Compound  Symmetry  System  Functional  Remark  Result
4H-SiC  #186  cobalt substituting for carbon, 4H polytype, C k site, charge state -1, off-site Co resembling an interstitial-vacancy pair, free-carrier scattering neglected, directionally averaged  HSE06 (partly with r2SCAN force constants) + T-matrix and Boltzmann transport  the same calculation in r2SCAN missed its lab check on dopants that give free carriers; the defect's scattering is probably a little low; from a small supercell, whose images affect the defect strongly  defect concentration at which κ_latt(300 K) is 10% below its defect-free value 1.7e+18 cm^-3; defect concentration at which κ_latt(300 K) is 50% below its defect-free value 3.1e+19 cm^-3
wurtzite BeO  -  antimony substituting for beryllium, q = +1, without phonon-carrier scattering, orientational average  PBEsol (partly with r2SCAN force constants) + T-matrix and Boltzmann transport  the same calculation in r2SCAN missed its lab check on dopants that give free carriers; the defect's scattering is probably a little low  defect concentration at which κ_latt(300 K) is 10% below its defect-free value 3.4e+18 cm^-3; defect concentration at which κ_latt(300 K) is 50% below its defect-free value 4.1e+19 cm^-3
ZnInGaO4  #160  interstitial iron, modeled as ordered, defect of charge +3 with 5 unpaired spins, ignoring phonon scattering by free carriers, mean over all directions  HSE06 (partly with r2SCAN force constants) + T-matrix and Boltzmann transport  the same calculation in r2SCAN missed its lab check on dopants that give free carriers; the defect's scattering is probably a little low; leaves out scattering by the defect's spin or reorientation; the real, disordered material conducts heat much less well  defect concentration at which κ_latt(300 K) is 10% below its defect-free value 1.2e+19 cm^-3; defect concentration at which κ_latt(300 K) is 50% below its defect-free value 2.7e+20 cm^-3
cubic BAs  #216  germanium substituting for arsenic, charge state -1, free-carrier scattering neglected  r2SCAN + T-matrix and Boltzmann transport  this method missed its lab check on dopants that give free carriers; the change in the bonds probably reaches beyond the atoms calculated  defect concentration at which κ_latt(300 K) is 10% below its defect-free value 1.5e+19 cm^-3; defect concentration at which κ_latt(300 K) is 50% below its defect-free value 1.8e+20 cm^-3
β-Ga2O3  C2/m  vacancy on O's site, threefold (two octahedral Ga neighbors) O site, neutral, averaged over directions  r2SCAN + T-matrix and Boltzmann transport  this method missed its lab check; a lower structure may have been missed; this charge state may not be the stable one  defect concentration at which κ_latt(300 K) is 10% below its defect-free value 3.3e+19 cm^-3; defect concentration at which κ_latt(300 K) is 50% below its defect-free value 7e+20 cm^-3
alpha-Al2O3  R-3c  P on Al's site, charge +2, no free-carrier scattering, averaged over directions  r2SCAN + T-matrix and Boltzmann transport  this method missed its lab check on dopants that give free carriers; the defect's scattering is probably a little low  defect concentration at which κ_latt(300 K) is 10% below its defect-free value 8.8e+19 cm^-3
zinc-blende Ge0.5Si0.5  -  calcium substituting for germanium, ordered supercell, defect charge -2, Ca displaced from the lattice site after relaxation, excluding scattering by free carriers  HSE06 (partly with r2SCAN force constants) + T-matrix and Boltzmann transport  the same calculation in r2SCAN missed its lab check on dopants that give free carriers; from a small supercell, whose images affect the defect strongly; the real, disordered material conducts heat much less well  defect concentration at which κ_latt(300 K) is 10% below its defect-free value 1e+18 cm^-3; defect concentration at which κ_latt(300 K) is 50% below its defect-free value 1.8e+19 cm^-3
beta-Si3N4  P63/m  Na on Si's site, charge -3, no free-carrier scattering, averaged over directions  PBEsol (partly with r2SCAN force constants) + T-matrix and Boltzmann transport  the same calculation in r2SCAN missed its lab check on dopants that give free carriers; the defect's scattering is probably a little low; this method makes the pure crystal's conductivity far too high; a defect's relative effect may be much too large  defect concentration at which κ_latt(300 K) is 10% below its defect-free value 2.5e+18 cm^-3; defect concentration at which κ_latt(300 K) is 50% below its defect-free value 3.4e+19 cm^-3